Sc2Se3 in Fddd, +1.5% uniaxial strain along [001] by BEEF-vdW -> calculated band gap 0.75 eV [expt.: unstrained Sc2Se3 (Fddd): band gap 2.13 eV]
triclinic NaSbV$_4$O$_{12}$ in P$\bar{1}$, No. 2, +2% (001) biaxial strain by DFT (r2SCAN) (remark: doubtful) -> harmonic average of the effective mass of holes over crystal directions 5.135 m₀
tetragonal LiLa$_2$AgO$_2$Se$_2$ in P$\bar{4}$m2, No. 115 by HSE06+BSE -> refractive index at λ = 589 nm from the Bethe–Salpeter equation 2.667
Cu3VO4 in P-3m1 by r²SCAN+D3(BJ) -> volume 12.0 Å^3/atom
1T-niobium disulphide by r²SCAN+D3(BJ) -> volume 19.2 Å^3/atom
monoclinic SnGe$_4$Se$_5$ in C2/m, No. 12 by SevenNet-l3i5 (machine-learned potential) -> K$_0$ 55 GPa
hexagonal SrAuBi in P6$_3$/mmc, No. 194 by DFT (PBEsol) -> K$_0$ 48 GPa
CaLaAl4 in F-43m by hybrid DFT (HSE06) -> formation energy per atom -0.43 eV per atom
trigonal Nb$_3$CoNi$_2$Si$_3$ in P3m1, No. 156 by MACE-MPA-0 (machine-learned potential) -> K$_0$ 164 GPa
Cu5Hg2Al in I4/mmm by hybrid DFT (HSE06) -> density of electronic states g(E) within roughly 0.2 eV on either side of the Fermi level 0.230 states/eV per atom
Pt2Cu7 in P-31m by BLYP (remark: doubtful: it includes the strain energy of another functional's geometry) -> formation energy per atom -0.02 eV per atom
monoclinic Cd$_3$S$_2$Te in Cm, No. 8, +3% (001) biaxial strain by DFT (r2SCAN) -> calculated band gap 0.92 eV
trigonal Fr$_2$HfH$_6$ in P$\bar{3}$m1, No. 164 by DFT (r2SCAN) -> calculated band gap 2.49 eV
tetragonal CoIrNi$_4$Zn$_2$C$_2$ in I4/mmm, No. 139 by DFT (PBEsol) -> volume 10.7 Å^3/atom
orthorhombic LaTaN$_2$O in Fmmm, No. 69, [100] axis strained by +3%, remaining dimensions unchanged by hybrid DFT (HSE06) -> electron effective mass m* 0.37 m₀
hexagonal lanthanum(III) oxide, (11$\bar{2}$0) in-plane biaxial strain of +2%, no out-of-plane cell relaxation by DFT (PBEsol) -> min. optical phonon freq. at Γ (imag. as negative) 97.05 1/cm, ⟨ε$_∞$⟩ 4.821, long-wavelength index of refraction (isotropic average) 2.196 [expt.: unstrained La2O3 (P-3m1): electronic permittivity 4 (from refractive index squared), refractive index 2.03 (at 589 nm)]
monoclinic Zn$_4$HgO$_5$ in C2/m, No. 12 by DFT (PBEsol) -> formation energy per atom -1.10 eV per atom
rhombohedral hexalithium uranate (Li$_6$UO$_6$) in R$\bar{3}$m, No. 166, under uniaxial strain of +1% in the [1$\bar{1}$00] direction by DFT (r2SCAN) -> min. optical phonon freq. at Γ (imag. as negative) 49.82 1/cm, ⟨ε$_∞$⟩ 3.036, long-wavelength index of refraction (isotropic average) 1.742
tetragonal TaW$_6$Co in P4/mmm, No. 123 by HSE12s -> net magnetization 0.28 μ_B/atom
1T-tantalum(IV) telluride in P$\bar{3}$m1, No. 164 by vdW-DF3-opt2 -> density of electronic states g(E) within roughly 0.2 eV on either side of the Fermi level 0.615 states/eV per atom, Fermi-surface average of v$_F$ 4.997 10⁵ m/s
tetragonal SrMoS$_4$ in I4$_1$/amd, No. 141 by DFT (r2SCAN) -> electron effective mass m* 0.59 m₀
tetragonal Ta$_4$AlSn in I422, No. 97 by hybrid DFT (HSE06) -> volume 18.2 Å^3/atom
triclinic Pd$_2$Pt$_{13}$ in P$\bar{1}$, No. 2 by EAM (force field) -> polycrystalline shear modulus in the Voigt-Reuss-Hill approximation 63.46 GPa, Young's modulus (Voigt–Reuss–Hill average) 177.2 GPa, VRH Poisson's ratio 0.396, speed of sound (longitudinal, polycrystalline) 4.257 km/s, isotropic aggregate V$_S$ 1.767 km/s, Debye characteristic temperature from elastic data 241.5 K
Mo5Co in Cmmm by MACE-MPA-0 (machine-learned potential) -> K$_0$ 261 GPa